DFT results

barium beryllium uranium nitride (BaBeUN3) (P2_1/m, No. 11) / r2SCAN meta-GGA / me* 0.81 m₀